DFT (r2SCAN) predicts that a (11-21) slab of hexagonal zirconium digermanide (ZrGe2) (space group P6_222) has an E_vac − EF of 3.93 eV. DFT (r2SCAN) gives a (10-11)-oriented rhombohedral CoPt2B2 surface (space group R-3m) an E_vac − EF of 5.13 eV. DFT (r2SCAN) gives the (100) surface of TiMo2B2 (space group P4/mbm) an E_vac − EF of 4.21 eV. DFT (r2SCAN) predicts that a (110)-oriented tetragonal MgPdTeO6 surface (space group P4_2nm) has an E_vac − EF of 7.37 eV. DFT (r2SCAN) gives a (101)-oriented orthorhombic ZrPtGe surface (space group Pnma) an E_vac − EF of 3.84 eV. DFT (r2SCAN) predicts that a (001)-oriented tetragonal NiAl2O surface (space group I-4m2) (no spin) has an E_vac − EF of 6.86 eV. DFT (r2SCAN) predicts that a (310)-oriented orthorhombic Cu2Al surface (space group Cmcm) has an E_vac − EF of 4.47 eV. DFT (r2SCAN) gives the (201) surface of Na5Ta12N20 (space group C2/m) an E_vac − EF of 2.86 eV.